Simulation summary

Ge hopping between interstitial positions in monoclinic InGaZnO₄ (space group P2/m) (with its cations ordered, path: the lowest for long-range travel along one line, charge +2) was studied in r2SCAN (remark: a rival form or path lies close; not checked against measurements), where its Em(ΔV/V0 = -1.5%, hydrostatic strain) equals 1.600 eV, its Em(ΔV/V0 = +1.5%, hydrostatic strain) equals 1.517 eV, its diffusion barrier at -2% equibiaxial strain in the (001) plane equals 1.552 eV, its activation energy for migration with uniaxial stress along [100] giving -1% strain equals 1.580 eV and its activation energy for migration with uniaxial stress along [100] giving +1% strain equals 1.544 eV. Within r2SCAN, K hopping between interstitial positions in β-Si₃N₄ (path: the lowest for long-range travel along one line, charge +1) (remark: not checked against measurements) is found to have an Em(ΔV/V0 = -1.5%, hydrostatic strain) of 0.099 eV, an Em(ΔV/V0 = +1.5%, hydrostatic strain) of 0.093 eV, a diffusion barrier at -2% equibiaxial strain in the (001) plane of 0.128 eV, a diffusion barrier at +2% equibiaxial strain in the (001) plane of 0.072 eV, an activation energy for migration with uniaxial stress along [100] giving -1% strain of 0.101 eV and an activation energy for migration with uniaxial stress along [100] giving +1% strain of 0.093 eV. B hopping between interstitial positions in rock-salt TiC (space group Fm-3m) (path: the lowest for long-range travel) was studied in PBEsol (remark: not checked against measurements), where its Em(ΔV/V0 = -1.5%, hydrostatic strain) equals 1.657 eV, its Em(ΔV/V0 = +1.5%, hydrostatic strain) equals 1.499 eV, its migration energy at -2% biaxial strain in the (001) plane for the most favorable orientation equals 1.588 eV, its migration energy at +2% biaxial strain in the (001) plane for the most favorable orientation equals 1.244 eV, its Em under [100] uniaxial stress at -1% strain (most favourable orientation) equals 1.521 eV and its Em under [100] uniaxial stress at +1% strain (most favourable orientation) equals 1.496 eV. Ar hopping between interstitial positions in wurtzite GaN (space group P6₃mc) (path: the lowest for long-range travel within one plane, charge 0) was studied in r2SCAN (remark: not checked against measurements), where its Em(ΔV/V0 = -1.5%, hydrostatic strain) equals 1.287 eV, its Em(ΔV/V0 = +1.5%, hydrostatic strain) equals 1.236 eV, its diffusion barrier at -2% equibiaxial strain in the (001) plane equals 1.764 eV, its diffusion barrier at +2% equibiaxial strain in the (001) plane equals 0.824 eV, its Em under [100] uniaxial stress at -1% strain (most favourable orientation) equals 1.331 eV and its Em under [100] uniaxial stress at +1% strain (most favourable orientation) equals 1.183 eV. Na hopping between interstitial positions in monoclinic HfO₂ (space group P2₁/c) (path: the lowest for long-range travel within one plane, charge +1) was studied in r2SCAN (remark: a rival form or path lies close; not checked against measurements), where its Em(ΔV/V0 = -1.5%, hydrostatic strain) equals 2.723 eV, its Em(ΔV/V0 = +1.5%, hydrostatic strain) equals 2.667 eV, its diffusion barrier at -2% equibiaxial strain in the (001) plane equals 3.023 eV, its diffusion barrier at +2% equibiaxial strain in the (001) plane equals 2.316 eV, its activation energy for migration with uniaxial stress along [100] giving -1% strain equals 2.679 eV and its activation energy for migration with uniaxial stress along [100] giving +1% strain equals 2.694 eV. Vacancy-mediated B diffusion on the In sublattice in zinc-blende InP (space group F-43m) (path: the lowest for long-range travel, charge -3) was studied in r2SCAN (remark: this method missed its lab check), where its Em(ΔV/V0 = -1.5%, hydrostatic strain) equals 2.829 eV, its Em(ΔV/V0 = +1.5%, hydrostatic strain) equals 2.609 eV, its migration energy at -2% biaxial strain in the (001) plane for the most favorable orientation equals 2.810 eV, its migration energy at +2% biaxial strain in the (001) plane for the most favorable orientation equals 2.601 eV, its Em under [110] uniaxial stress at -1% strain (most favourable orientation) equals 2.708 eV and its Em under [110] uniaxial stress at +1% strain (most favourable orientation) equals 2.685 eV. Within PBEsol, Nb migration by the vacancy mechanism in Al (space group Fm-3m) (path: the lowest for long-range travel, on Al's site, paired with a vacancy of Al) (remark: this method missed its lab check) is found to have an Em(ΔV/V0 = -1.5%, hydrostatic strain) of 2.006 eV, an Em(ΔV/V0 = +1.5%, hydrostatic strain) of 1.996 eV, a migration energy at -2% biaxial strain in the (111) plane for the most favorable orientation of 1.966 eV, a migration energy at +2% biaxial strain in the (111) plane for the most favorable orientation of 1.968 eV, an Em under [100] uniaxial stress at -1% strain (most favourable orientation) of 1.975 eV and an Em under [100] uniaxial stress at +1% strain (most favourable orientation) of 1.922 eV. Vacancy-mediated Ca diffusion on the Al sublattice in 2H-AlN (path: the lowest for long-range travel within one plane, charge -4) was studied in r2SCAN (remark: the pair may not be bound; not checked against measurements), where its Em(ΔV/V0 = -1.5%, hydrostatic strain) equals 2.621 eV, its Em(ΔV/V0 = +1.5%, hydrostatic strain) equals 2.674 eV, its diffusion barrier at -2% equibiaxial strain in the (001) plane equals 2.543 eV, its diffusion barrier at +2% equibiaxial strain in the (001) plane equals 2.795 eV, its Em under [100] uniaxial stress at -1% strain (most favourable orientation) equals 2.520 eV and its Em under [100] uniaxial stress at +1% strain (most favourable orientation) equals 2.588 eV. Within r2SCAN, Ge hopping between interstitial positions in cubic Y₂O₃ (space group Ia-3) (path: the lowest for long-range travel, charge 0) (remark: a rival form or path lies close; not checked against measurements) is found to have an Em(ΔV/V0 = -1.5%, hydrostatic strain) of 0.851 eV, an Em(ΔV/V0 = +1.5%, hydrostatic strain) of 0.814 eV, a migration energy at -2% biaxial strain in the (001) plane for the most favorable orientation of 0.761 eV, an Em under [110] uniaxial stress at -1% strain (most favourable orientation) of 0.819 eV and an Em under [110] uniaxial stress at +1% strain (most favourable orientation) of 0.825 eV. Within r2SCAN, Cr migration by the interstitial mechanism in 3C-SiC (space group F-43m) (path: the lowest for long-range travel, charge +1) (remark: not checked against measurements) is found to have an Em(ΔV/V0 = -1.5%, hydrostatic strain) of 3.086 eV, an Em(ΔV/V0 = +1.5%, hydrostatic strain) of 2.918 eV, a migration energy at -2% biaxial strain in the (001) plane for the most favorable orientation of 3.139 eV, a migration energy at +2% biaxial strain in the (001) plane for the most favorable orientation of 2.836 eV, an Em under [110] uniaxial stress at -1% strain (most favourable orientation) of 2.979 eV and an Em under [110] uniaxial stress at +1% strain (most favourable orientation) of 2.907 eV. Within r2SCAN, Li migration by the interstitial mechanism in BN (space group F-43m) (path: the lowest for long-range travel, charge +1) (remark: not checked against measurements) is found to have an Em(ΔV/V0 = -1.5%, hydrostatic strain) of 1.824 eV, an Em(ΔV/V0 = +1.5%, hydrostatic strain) of 1.746 eV, a migration energy at -2% biaxial strain in the (001) plane for the most favorable orientation of 1.861 eV, a migration energy at +2% biaxial strain in the (001) plane for the most favorable orientation of 1.698 eV, an Em under [110] uniaxial stress at -1% strain (most favourable orientation) of 1.748 eV and an Em under [110] uniaxial stress at +1% strain (most favourable orientation) of 1.709 eV. Within RPBE, vacancy-mediated Ge diffusion on the Co sublattice in hcp Co (space group P6₃/mmc) (path: the lowest for long-range travel) (remark: a rival form or path lies close; this method missed its lab check) is found to have an Em(ΔV/V0 = -1.5%, hydrostatic strain) of 0.971 eV, an Em(ΔV/V0 = +1.5%, hydrostatic strain) of 0.903 eV, a diffusion barrier at -2% equibiaxial strain in the (001) plane of 0.993 eV, a diffusion barrier at +2% equibiaxial strain in the (001) plane of 0.863 eV, an Em under [100] uniaxial stress at -1% strain (most favourable orientation) of 0.892 eV and an Em under [100] uniaxial stress at +1% strain (most favourable orientation) of 0.902 eV. Ar hopping between interstitial positions in cubic C (space group Fd-3m) (path: the lowest for long-range travel, charge 0) was studied in r2SCAN (remark: a doubtful electronic state; this method missed its lab check), where its Em(ΔV/V0 = -1.5%, hydrostatic strain) equals 2.597 eV, its Em(ΔV/V0 = +1.5%, hydrostatic strain) equals 2.495 eV, its migration energy at -2% biaxial strain in the (001) plane for the most favorable orientation equals 2.792 eV, its migration energy at +2% biaxial strain in the (001) plane for the most favorable orientation equals 2.469 eV, its Em under [110] uniaxial stress at -1% strain (most favourable orientation) equals 2.537 eV and its Em under [110] uniaxial stress at +1% strain (most favourable orientation) equals 2.367 eV. Sn hopping between interstitial positions in α-Ge (path: the lowest for long-range travel, charge +2) was studied in r2SCAN (remark: a rival form or path lies close; this method missed its lab check), where its Em(ΔV/V0 = -1.5%, hydrostatic strain) equals 1.291 eV, its Em(ΔV/V0 = +1.5%, hydrostatic strain) equals 1.289 eV, its migration energy at -2% biaxial strain in the (001) plane for the most favorable orientation equals 1.289 eV, its migration energy at +2% biaxial strain in the (001) plane for the most favorable orientation equals 1.275 eV, its Em under [110] uniaxial stress at -1% strain (most favourable orientation) equals 1.277 eV and its Em under [110] uniaxial stress at +1% strain (most favourable orientation) equals 1.265 eV. Within r2SCAN, B migration by the interstitial mechanism in α-quartz SiO2 (space group P3221) (path: the lowest for long-range travel along one line, charge +3) (remark: a rival form or path lies close; not checked against measurements) is found to have an Em(ΔV/V0 = -1.5%, hydrostatic strain) of 0.751 eV, an Em(ΔV/V0 = +1.5%, hydrostatic strain) of 0.786 eV, a diffusion barrier at -2% equibiaxial strain in the (001) plane of 0.738 eV, a diffusion barrier at +2% equibiaxial strain in the (001) plane of 0.820 eV, an Em under [100] uniaxial stress at -1% strain (most favourable orientation) of 0.753 eV and an Em under [100] uniaxial stress at +1% strain (most favourable orientation) of 0.758 eV. Within r2SCAN, Be migration by the interstitial mechanism in wurtzite ZnO (space group P63mc) (path: the lowest for long-range travel within one plane, charge +2) (remark: not checked against measurements) is found to have an Em(ΔV/V0 = -1.5%, hydrostatic strain) of 0.693 eV, an Em(ΔV/V0 = +1.5%, hydrostatic strain) of 0.771 eV, a diffusion barrier at -2% equibiaxial strain in the (001) plane of 0.768 eV, a diffusion barrier at +2% equibiaxial strain in the (001) plane of 0.725 eV, an Em under [100] uniaxial stress at -1% strain (most favourable orientation) of 0.725 eV and an Em under [100] uniaxial stress at +1% strain (most favourable orientation) of 0.708 eV. Within PBEsol, C hopping between interstitial positions in bcc Ta (path: the lowest for long-range travel) (remark: this method missed its lab check) is found to have an Em(ΔV/V0 = -1.5%, hydrostatic strain) of 1.631 eV, an Em(ΔV/V0 = +1.5%, hydrostatic strain) of 1.594 eV, a migration energy at -2% biaxial strain in the (110) plane for the most favorable orientation of 1.581 eV, a migration energy at +2% biaxial strain in the (110) plane for the most favorable orientation of 1.631 eV, an Em under [100] uniaxial stress at -1% strain (most favourable orientation) of 1.579 eV and an Em under [100] uniaxial stress at +1% strain (most favourable orientation) of 1.658 eV. N migration by the interstitial mechanism in anatase TiO2 (space group I41/amd) (path: the lowest for long-range travel, charge +3) was studied in r2SCAN (remark: not checked against measurements), where its Em(ΔV/V0 = -1.5%, hydrostatic strain) equals 1.622 eV, its Em(ΔV/V0 = +1.5%, hydrostatic strain) equals 1.610 eV, its diffusion barrier at -2% equibiaxial strain in the (001) plane equals 1.542 eV, its diffusion barrier at +2% equibiaxial strain in the (001) plane equals 1.670 eV, its Em under [100] uniaxial stress at -1% strain (most favourable orientation) equals 1.546 eV and its Em under [100] uniaxial stress at +1% strain (most favourable orientation) equals 1.553 eV. Ca hopping between interstitial positions in corundum (Al₂O₃) (path: the lowest for long-range travel, charge +2) was studied in r2SCAN (remark: a rival form or path lies close; not checked against measurements), where its Em(ΔV/V0 = -1.5%, hydrostatic strain) equals 3.549 eV, its Em(ΔV/V0 = +1.5%, hydrostatic strain) equals 3.210 eV, its diffusion barrier at -2% equibiaxial strain in the (001) plane equals 2.734 eV, its diffusion barrier at +2% equibiaxial strain in the (001) plane equals 3.904 eV, its Em under [100] uniaxial stress at -1% strain (most favourable orientation) equals 3.285 eV and its Em under [100] uniaxial stress at +1% strain (most favourable orientation) equals 3.492 eV. Within PBEsol, N hopping between interstitial positions in cubic Rh (space group Fm-3m) (path: the lowest for long-range travel) (remark: a rival form or path lies close; this method missed its lab check) is found to have an Em(ΔV/V0 = -1.5%, hydrostatic strain) of 1.483 eV, an Em(ΔV/V0 = +1.5%, hydrostatic strain) of 1.339 eV, a migration energy at -2% biaxial strain in the (111) plane for the most favorable orientation of 1.407 eV, a migration energy at +2% biaxial strain in the (111) plane for the most favorable orientation of 1.030 eV, an Em under [100] uniaxial stress at -1% strain (most favourable orientation) of 1.416 eV and an Em under [100] uniaxial stress at +1% strain (most favourable orientation) of 1.380 eV. Cu hopping between interstitial positions in bixbyite In₂O₃ (path: the lowest for long-range travel, charge +1) was studied in r2SCAN (remark: not checked against measurements), where its Em(ΔV/V0 = -1.5%, hydrostatic strain) equals 0.377 eV, its Em(ΔV/V0 = +1.5%, hydrostatic strain) equals 0.397 eV, its migration energy at -2% biaxial strain in the (001) plane for the most favorable orientation equals 0.389 eV, its migration energy at +2% biaxial strain in the (001) plane for the most favorable orientation equals 0.407 eV, its Em under [110] uniaxial stress at -1% strain (most favourable orientation) equals 0.397 eV and its Em under [110] uniaxial stress at +1% strain (most favourable orientation) equals 0.396 eV. F hopping between interstitial positions in cubic MgO (space group Fm-3m) (path: the lowest for long-range travel, charge -1) was studied in r2SCAN (remark: not checked against measurements), where its Em(ΔV/V0 = -1.5%, hydrostatic strain) equals 0.869 eV, its Em(ΔV/V0 = +1.5%, hydrostatic strain) equals 0.800 eV, its migration energy at -2% biaxial strain in the (001) plane for the most favorable orientation equals 0.749 eV, its migration energy at +2% biaxial strain in the (001) plane for the most favorable orientation equals 0.461 eV, its Em under [110] uniaxial stress at -1% strain (most favourable orientation) equals 0.796 eV and its Em under [110] uniaxial stress at +1% strain (most favourable orientation) equals 0.660 eV. F hopping between interstitial positions in zinc-blende GaP (path: the lowest for long-range travel, charge -1) was studied in r2SCAN (remark: not checked against measurements), where its Em(ΔV/V0 = -1.5%, hydrostatic strain) equals 1.111 eV, its Em(ΔV/V0 = +1.5%, hydrostatic strain) equals 1.107 eV, its migration energy at -2% biaxial strain in the (001) plane for the most favorable orientation equals 1.067 eV, its migration energy at +2% biaxial strain in the (001) plane for the most favorable orientation equals 1.046 eV, its Em under [110] uniaxial stress at -1% strain (most favourable orientation) equals 1.077 eV and its Em under [110] uniaxial stress at +1% strain (most favourable orientation) equals 1.063 eV. Within r2SCAN, Li hopping between interstitial positions in sinoite (Si₂N₂O) (path: the lowest for long-range travel along one line, charge +1) (remark: not checked against measurements) is found to have an Em(ΔV/V0 = -1.5%, hydrostatic strain) of 0.225 eV, a diffusion barrier at -2% equibiaxial strain in the (001) plane of 0.319 eV, a diffusion barrier at +2% equibiaxial strain in the (001) plane of 0.046 eV, an activation energy for migration with uniaxial stress along [100] giving -1% strain of 0.142 eV and an activation energy for migration with uniaxial stress along [100] giving +1% strain of 0.161 eV.